Simulation summary

compound & symmetry & system & theory & remark & highest-frequency Γ mode without LO–TO splitting [cm-1] \\
\hline
monoclinic C2N4O4S3 & C2/c & at 1.5 GPa & rVV10 & without LO-TO splitting & 1458 \\
tetragonal TaIr2In & P4/mmm & - & PET-OMat-S (machine-learned potential) & without LO-TO splitting & 196 \\
V2Si2O7 & Fd-3m & - & PET-OMat-S (machine-learned potential) & without LO-TO splitting & 876 \\
cubic MgSn3N4 & Pm-3m & - & DFT (PBEsol) & without LO-TO splitting & 413 \\
monoclinic Cs3RbGa4H4 & Pm & - & SevenNet-0 (machine-learned potential) & without LO-TO splitting & 1547 \\
orthorhombic Zr4IrZn3 & Pmmm & - & DFT (PBEsol) & without LO-TO splitting & 249 \\
tetragonal Cs2TaCl4I2 & I4/mmm & - & PET-MAD-S 1.6 (machine-learned potential) & without LO-TO splitting & 317 \\
cubic Ca2TiSnO6 & Fm-3m & - & SevenNet-0 (machine-learned potential) & without LO-TO splitting & 844 \\